At the PET-MAD-S 1.6 (machine-learned potential) level, Ga4GeSb2Se (space group I-42m) (remark: without LO-TO splitting) shows a highest zone-center phonon frequency of 271 cm-1.

At the LDA level, Bi2Si2O7 (space group Fd-3m) shows a computed band gap of 2.69 eV.

According to HSE06, ordered La2Ru2Al0.5Ga0.5 (space group C2) ((100)-plane biaxial strain: +1.2%) has a volume of 22.2 Å³/atom.

According to PBE0@PBE, MgZn2InGaO6 (space group Pm) (+1.5% biaxial strain in the (001) plane) has a computed band gap of 3.38 eV.